CoPTe in Pmn2_1 was studied in PET-OMat-S (machine-learned potential) (remark: without LO-TO splitting), where its top optical phonon equals 355 cm⁻¹. Within PET-MAD-S 1.6 (machine-learned potential), Cs2HgBr in Cmcm (remark: without LO-TO splitting) is found to have a top optical phonon of 86 cm⁻¹. Within PBEsol, Cd2SnSiP4 in I-4 (remark: without LO-TO splitting) is found to have a top optical phonon of 453 cm⁻¹. Within r2SCAN, MnFeAl in P4/nmm (remark: doubtful; without LO-TO splitting) is found to have a top optical phonon of 313 cm⁻¹. CrPd3Cu3 in P6_3/m was studied in PBEsol (remark: not the ground state; without LO-TO splitting), where its top optical phonon equals 241 cm⁻¹. Within SevenNet-l3i5 (machine-learned potential), CdHg4SSe4 in Imm2 (remark: without LO-TO splitting) is found to have a top optical phonon of 217 cm⁻¹. Ni2AuCu8 in C2/m was studied in MACE-MPA-0 (machine-learned potential) (remark: without LO-TO splitting), where its top optical phonon equals 221 cm⁻¹. Cu2InAlSe4 in I-42m was studied in PBEsol (remark: without LO-TO splitting), where its top optical phonon equals 366 cm⁻¹.